GGA-PBE gives MnFe2Ni9 in P-3m1 (-3% biaxial strain in the (0001) plane) a density of states within about 0.4 eV of the Fermi level of 0.808 states/eV per atom, a spin polarisation near the Fermi level of -30.82 % and a largest spin moment on one atom of 3.013 μB.

GGA-PBEsol predicts that NbVO2Se2 in No. 65 has a density of states within about 0.4 eV of the Fermi level of 0.603 states/eV per atom and a largest spin moment on one atom of 1.214 μB.